formula	space group	system	theory	remark	surface formation energy [J m-2]
(10-13) Mo3Al2N6 surface	P63/mcm, #193	-	r²SCAN+rVV10	-	3.1
AgCuSnTe3	P21/m	(100) surface	r²SCAN+rVV10	perhaps lowered by a distortion	0.4
(211) Ga4Sb3As surface	I-42m, #121	-	DFT (r2SCAN)	-	0.7
(10-10) Ru3YB2 surface	P6/mmm, #191	-	r²SCAN+rVV10	-	2.7
(0001) LiCrC2O6 surface	R-3, #148	-	r²SCAN+U	-	0.4
YAlO3	Pnma	(100) surface	DFT (r2SCAN)	-	1.7
(010) TiHfZn2N4 surface	Pmn21, #31	-	DFT (r2SCAN)	-	1.0
(011) Ir3Mo5 surface	Amm2, #38	-	DFT (r2SCAN)	-	2.6
ZnScGaS4	I-4	(110) surface	DFT (r2SCAN)	perhaps lowered by a distortion	0.5
(310) Mg3N2 surface	Pbcn, #60	-	DFT (r2SCAN)	-	1.6
(20-23) Ga4CaBa surface	P6/mmm, #191	-	DFT (r2SCAN)	-	0.8
Ca2Ta2O6F	Fd-3m	(211) surface	DFT-PBEsol	perhaps lowered by a distortion	0.9
(0001) K3C4S surface	P3m1, #156	-	r²SCAN+rVV10	-	0.2
(201) InTbF4 surface	Cm, #8	-	DFT (r2SCAN)	-	0.4
(103) GaZn2PN4 surface	I-4, #82	-	DFT (r2SCAN)	may be polar	2.4
(152) Ga2GeAs2 surface	Imm2, #44	-	r²SCAN+rVV10	-	0.9